Computed values

formula	space group	system	functional	result
Ge5Si3	P-4m2, tetragonal	In replacing Ge (site 3 of 3), sublattice concentration 1/20	DFT (r2SCAN)	length of lattice vector a 3.947 Å; length of lattice vector c 11.31 Å; average bond length at the dopant site (4 nearest neighbors) 2.576 Å; volume change per atom 1.426 %
Sn3GeSi6	R3m, rhombohedral	Al replacing Sn (site 2 of 3), sublattice concentration 1/12	DFT (r2SCAN)	length of lattice vector a 4.079 Å; length of lattice vector c 50.54 Å; average bond length at the dopant site (4 nearest neighbors) 2.447 Å; volume change per atom -1.028 %
PdMg2O4	Cmmm, orthorhombic	S replacing O (4-fold site), doped with 3.12% sulfur	hybrid DFT (HSE06)	length of lattice vector a 5.953 Å; lattice constant b 8.589 Å; length of lattice vector c 2.998 Å; average bond length at the dopant site (4 nearest neighbors) 2.358 Å; volume change per atom 1.444 %
Ga7PAs4Sb2	Imm2, orthorhombic	Ge replacing As (site 4 of 4), sublattice concentration 1/8	DFT (r2SCAN)	length of lattice vector a 4.082 Å; lattice constant b 4.078 Å; length of lattice vector c 40.47 Å; average bond length at the dopant site (4 nearest neighbors) 2.430 Å; volume change per atom 0.143 %
CrRbI3	P-1, triclinic	-	DFT-PBEsol	length of lattice vector a 6.720 Å; lattice constant b 7.869 Å; length of lattice vector c 7.869 Å
Ir3TiO8	R-3, rhombohedral	Cl replacing O (next to 3 Ir), sublattice concentration 1/16	DFT (r2SCAN)	length of lattice vector a 7.130 Å; length of lattice vector c 8.320 Å; average bond length at the dopant site (3 nearest neighbors) 2.190 Å; volume change per atom 4.166 %
TaHf2Ca3N6	C2/m, monoclinic	Sn replacing Hf, sublattice concentration 1/6	DFT (r2SCAN)	length of lattice vector a 14.53 Å; lattice constant b 3.242 Å; length of lattice vector c 6.707 Å; average bond length at the dopant site (6 nearest neighbors) 2.260 Å; volume change per atom 0.345 %
CuSbF6	P-31c	Ni substituting for Cu, 1 in 6	DFT (r2SCAN)	length of lattice vector a 5.131 Å; length of lattice vector c 9.688 Å; average bond length at the dopant site (6 nearest neighbors) 2.026 Å; volume change per atom -1.670 %